Simulation summary

Formula & Symmetry & System & Theory & Remark & Result \\
\hline
SiO2 & P41212 & α-cristobalite structure, in tension along [110], other stresses relaxed & r²SCAN & past the first instability in r2SCAN & transverse strain (perpendicular to the load and to [001], at 7.5% tensile strain) 0.3 %; transverse strain (perpendicular to the load and to [001], at 10% tensile strain) 0.8 %; transverse strain (perpendicular to the load and to [001], at 12.5% tensile strain) 1.3 %; transverse strain (perpendicular to the load and to [001], at 13.1% tensile strain) 1.6 %; transverse strain (perpendicular to the load and to [001], at 13.8% tensile strain) 1.8 %; transverse strain (perpendicular to the load and to [001], at 14.4% tensile strain) 1.7 % \\
diffusion of the pair of substitutional Al and a vacancy on Si sites along the Σ11 (113)[1-10] symmetric tilt grain boundary in fluorite NiSi2 & - & - & GGA-PBEsol & not checked against measurements & migration barrier (along [1-10]) 2.07 eV; migration barrier (along [33-2]) 2.55 eV; migration barrier in the easiest direction minus the bulk's 0.76 eV; migration barrier in the easiest direction minus the bulk's, plus the segregation energy 0.03 eV \\
wurtzite AlN & P6$_{3}$mc & arsenic incorporated on the nitrogen sublattice (AsN), N↑ − N↓ equivalent to 1 μB at q = +3 and 2 μB at q = +2 & DD-r²SCAN & the spin is unsure & mass-weighted displacement ΔQ between the charge states (+3/+2) 6.22 amu^½ Å; largest displacement of an atom between the charge states (+3/+2) 0.66 Å \\
wurtzite GaN & P63mc & Mn on Ga's site next to O on N's site, charge 0, spin 5/2, about Cs symmetry, nucleus: O with 3 Ga at 1.97 to 1.98 Å and 1 Mn at 2.16 Å, part of the defect, 2.16 Å from the atom with the most spin & r²SCAN on HSE06 geometries & in a test radical the isotropic part was over 25% off the all-electron value & isotropic ¹⁷O hyperfine coupling a -9.41 MHz; axial ¹⁷O hyperfine coupling b (A∥ = a + 2b) -0.95 MHz \\
amorphous In-Ga-Zn-O (In:Ga:Zn = 10:1:1) & - & O atom (bonded to 2 In, 1 Ga and 1 Zn; 3.33 Å from the defect) at an O vacancy (charge 0; the missing O was bonded to 2 Ga and 1 Zn; nearest metals Ga at 1.5 Å, Ga at 1.7 Å, Zn at 2.1 Å, Ga at 3.2 Å and In at 3.5 Å) & LAK on r²SCAN geometries & such values missed their lab check; a learned potential made the glass; it may ionize in a larger cell & quadrupole coupling C_Q of ¹⁷O 3.78 MHz \\
gas-phase dissociative ionization e⁻ + TeH(OtBu) → Te(OtBu)⁺ + H + 2 e⁻ & - & - & PBE0-D3(BJ)//ωB97X-D3(BJ) & not checked against measurements & thermochemical threshold energy at 0 K 10.40 eV \\
cubic BAs & F-43m & Mn on B's site, net spin 3 μB at charge +1 and 4 μB at charge 0 & DD-r²SCAN + one-dimensional multiphonon theory with HSE06 coupling & may be a broken-symmetry spin state; from an extrapolated curve; such values missed their lab check badly, and real capture can be far faster & direct multiphonon capture cross-section at 300 K (hole capture at charge 0) 3e-14 cm² \\
amorphous In-Ga-Zn-O (In:Ga:Zn = 4:1:1) & - & In atom (bonded to 5 O; 2.66 Å from the defect) at an O vacancy (charge +2; the missing O was bonded to 4 In; nearest metals In at 2.0 Å, In at 2.6 Å, In at 2.6 Å, In at 2.7 Å and In at 3.6 Å) & r²SCAN & such values missed their lab check, which had only other elements; a learned potential made the glass; includes a lasting rearrangement of the glass & quadrupole coupling C_Q of ¹¹⁵In 113 MHz; field-gradient asymmetry η 0.89 \\
product adduct in the gas-phase ligand-exchange reaction of TaH$_{2}$(CH$_{3}$)Cl$_{2}$ with SiH$_{4}$ to give TaH$_{3}$Cl$_{2}$ and SiH$_{3}$CH$_{3}$ & - & multiplicity = 1 & PBE0-D3(BJ)//ωB97X-D3(BJ) & not checked against measurements & enthalpy at 298 K relative to the separated reactants -43.7 kJ/mol \\
intermediate in the oxidative addition reaction W(CO)$_{5}$ + GeH$_{4}$ → WH(GeH$_{3}$)(CO)$_{5}$ in the gas phase & - & total spin 0, having both the existing and the new bonds & r²SCAN-D4//ωB97X-D3(BJ) & not checked against measurements & enthalpy at 298 K relative to the separated reactants -84.8 kJ/mol \\
HfO$_{2}$/SiO$_{2}$ on a (110)-oriented silicon substrate & - & O atom (bonded to 2 Si at 1.68 to 1.75 Å and 1 Hf at 2.20 Å; 4.4 Å from the defect's centre; 1.9 Å into the amorphous SiO2 from the SiO2/HfO2 interface nearest the channel's upper face) at an O vacancy (charge +2; 0.6 Å into the amorphous SiO2 from the SiO2/HfO2 interface nearest the channel's upper face) in a stack & HSE06 ΔSCF & atoms' shifts narrowly missed their lab check; one small model of the interface; includes a wider rearrangement of the stack & core-level O 1s binding-energy shift (relative to the mean line inside the amorphous SiO2 on the channel's upper face without the defect) 1.82 eV \\
α-Ga$_{2}$O$_{3}$ (R-3c) doped with H on 2.08% of the O sites (1.3×10²¹ cm⁻³) & - & periodic charge-neutral doping, pristine r2SCAN lattice constants, SOC not included & LAK on r²SCAN geometries & not checked against measurements & spectral weight kept by the unfolded band (at the Fermi surface) 62 %; share of the band on H (at the Fermi surface) 0.7 %; share of the band on the replaced atom before doping (at the Fermi surface) 1.0 % \\
amorphous In-Ga-Zn-O (In:Ga:Zn = 5:1:3) & - & O atom (bonded to 3 In and 1 Ga; 3.45 Å from the defect) at an O vacancy holding one H (charge +1; as H on metal; the missing O was bonded to 2 In and 2 Zn; nearest metals In at 1.9 Å, Zn at 2.0 Å, Zn at 2.4 Å, In at 2.6 Å and Ga at 3.5 Å) & HSE06 on r²SCAN geometries & such values missed their lab check; a learned potential made the glass & quadrupole coupling C_Q of ¹⁷O -3.17 MHz \\
F-43m phase of AlP with C-for-Al substitution at 6.25% of the Al positions (doping level 1.5×10²¹ cm⁻³) & - & periodic charge-neutral doping, pristine r2SCAN lattice constants, SOC not included & LAK on r²SCAN geometries & not checked against measurements & shift of the valence band edge on doping (aligned at the host's cores) 0.070 eV; spectral weight kept by the valence band edge 94 %; share of the valence band edge on C 0.9 %; spin splitting of the valence band edge (minority minus majority) 0.031 eV; shift of the conduction band edge on doping (aligned at the host's cores) -0.010 eV; spectral weight kept by the conduction band edge 90 % \\
polar orthorhombic HfO$_{2}$ (space group Pca2_1) with 6.25% of the cations replaced by Sc and 6.25% by V & - & fully relaxed, single Hf$_{28}$Sc$_{2}$V$_{2}$O$_{64}$ SQS & r²SCAN+rVV10 & - & mean Born effective charge of Sc 4.10 e; mean Born effective charge of Hf 5.25 e; mean Born effective charge of V 5.76 e; mean Born effective charge of O -2.60 e \\
rutile O$_{2}$Sn & - & magnesium incorporated on the tin sublattice (MgSn), charge state -1, 1 unpaired electron, free-carrier scattering neglected, defect concentration 1 × 10²⁰ cm⁻³, T = 300 K, RTA & PBEsol (partly with r²SCAN force constants) + T-matrix and Boltzmann transport & the same calculation in r2SCAN missed its lab check on dopants that give free carriers; the defect's scattering is probably a little low; leaves out scattering by the defect's spin or reorientation; the change in the bonds probably reaches beyond the atoms calculated; sensitive to a small gap between the defect's levels & phonon frequency (below which 50% of the heat is carried) 2.5 THz; phonon mean free path (below which 50% of the heat is carried) 61 nm \\
Al & Fm-3m & kink in the step along [011] on the (100) surface, unreconstructed, from the vicinal (29 -5 3) surface with kinks 11.4 Å apart and terraces 10.3 Å wide, mean over the Al atoms with 7 neighbours within 3.41 Å & GGA-PBEsol & - & outward displacement from the bulk site (normal to the vicinal surface) -0.09 Å; mean change in its bond lengths from the bulk -1.3 % \\
hafnon (HfO$_{4}$Si) & - & antimony incorporated on the hafnium sublattice (SbHf), N↑ − N↓ equivalent to 0 μB at q = -3 and 1 μB at q = -4 & DD-r²SCAN + one-dimensional multiphonon theory with HSE06 coupling & one charge is never the lowest (negative U); the repulsion is overstated; such values missed their lab check badly, and real capture can be far faster & direct multiphonon capture cross-section at 300 K (electron capture at charge -3) 1e-24 cm² \\
amorphous In-Ga-Zn oxide (In:Ga:Zn = 1:4:1) & - & O atom (bonded to 2 In and 2 Ga; to 1 In and 2 Ga without the defect; 3.08 Å from the defect) at interstitial H (charge +1; as a hydroxyl; nearest metals Ga at 2.4 Å, In at 2.8 Å, Ga at 2.8 Å, Ga at 3.0 Å and In at 3.1 Å) & r²SCAN & such values missed their lab check; a learned potential made the glass & quadrupole coupling C_Q of ¹⁷O 2.39 MHz; field-gradient asymmetry η 0.78 \\
initially bare monoclinic ZrO2(-111), then modified (O replaced by 2 F: 10.5 per nm²) & - & recoil ejection of ZrF from the surface, kick along the outward normal to the group ZrF as a whole with ligands that it shared with its neighbours, which has 3 Zr-O, 4 Zr-F and 1 F-Zr bonds to the surface and whose Zr lies 4.33 Å below the highest atom, 1.33 nm² cell at 0 K & r²SCAN & on a coarse k-mesh that may miss the band edges & calculated band gap of the slab (before the kick) 4.12 eV \\
BH$_{3}$* on Rh(211) at an acac precoverage of 1.7 nm⁻² & - & 1.78 nm² cell, acac: acetylacetonate & rev-vdW-DF2 & this method missed its lab check on clean surfaces & adsorption energy (negative if bound) -2.71 eV \\
reactant complex of the gas-phase ligand exchange Hf(N(CH3)2)4 + Al(CH3)2Cl → Hf(N(CH3)2)3Cl + Al(N(CH3)2)(CH3)2 & - & multiplicity = 1 & ωB97M-V//ωB97X-D3(BJ) & not checked against measurements & enthalpy at 298 K relative to the separated reactants -133.3 kJ/mol \\
In$_{2}$O$_{3}$ & Ia$\bar{3}$ & bixbyite, tensile strain along [110] with the remaining stresses zero & r²SCAN & - & distance between the In-O neighbours that the load stretches most (at 12.5% tensile strain) 2.354 Å; distance between the In-O neighbours that the load stretches most (at 15% tensile strain) 2.469 Å; distance between the In-O neighbours that the load stretches most (at 16.2% tensile strain) 2.566 Å; distance between the In-O neighbours that the load stretches most (at 17.5% tensile strain) 2.719 Å \\
amorphous InGaZnO$_{4}$ & - & O atom (bonded to 2 In, 1 Ga and 1 Zn; 2.39 Å from the defect) at an O vacancy (charge +2; the missing O was bonded to 1 In, 1 Ga and 2 Zn; nearest metals Zn at 2.2 Å, Zn at 2.4 Å, Ga at 2.5 Å, In at 2.6 Å and Ga at 3.5 Å) & r²SCAN & not checked against measurements; a learned potential made the glass; without the cell's charged background, about 0.2 eV higher per unit of positive charge; with the core hole its sign may differ & initial-state O 1s binding-energy shift (relative to its element's mean in the defect-free film) 0.74 eV; initial-state O 1s binding-energy shift (relative to the same atom without the defect) -0.03 eV \\